First-principles data

rutile VO₂ (space group P4₂/mnm, #136), alternating spin-up and spin-down (001) planes | LDA+U | net magnetic moment μ: 0.0 Bohr magnetons per atom
Ba4Cr3O10 (space group I4/mmm) | r²SCAN | net magnetic moment μ: 0.4 Bohr magnetons per atom
CsVMoO₆ (space group Imma, #74) | r²SCAN | net magnetic moment μ: 0.0 Bohr magnetons per atom
Mo3Fe3In2 (space group R-3m) | PW91 | net magnetic moment μ: 0.5 Bohr magnetons per atom
PtPd₄CoSi₃ (space group Pm, #6), +6.75% [001]/[010] shear strain | WC | net magnetic moment μ: 0.1 Bohr magnetons per atom
CrNbHfN₃ (space group P3m1, #156) | r²SCAN (remark: not the ground state) | net magnetic moment μ: 0.0 Bohr magnetons per atom
NiBr₂ (space group P3̄m1, #164) | HSEsol | net magnetic moment μ: 0.7 Bohr magnetons per atom
CoPt2RuSi4 (space group Pm) | DFT-LDA | net magnetic moment μ: 0.0 Bohr magnetons per atom
CaMgMnO₄ (space group Fmm2, #42) | GGA-PBEsol | net magnetic moment μ: 0.0 Bohr magnetons per atom
MnCoAs (space group Pmm2, #25) | GGA-PBE | net magnetic moment μ: 1.0 Bohr magnetons per atom
ilmenite-type MnTiO₃ | HSE | net magnetic moment μ: 0.0 Bohr magnetons per atom
HfNbV₂O₈ (space group P2, #3) | r²SCAN | net magnetic moment μ: 0.2 Bohr magnetons per atom